intergranular diffusion of Ru along the Σ5 (210)[001] symmetrical tilt boundary in fcc Cu by r2SCAN (remark: this method missed its lab check) => diffusion barrier of the Ru_CuV_Cu pair along [001] 0.67 eV, diffusion barrier of the Ru_CuV_Cu pair along [1-20] 0.83 eV, migration energy of the Ru interstitial or interstitialcy along [001] 1.22 eV, migration energy of the Ru interstitial or interstitialcy along [1-20] 1.53 eV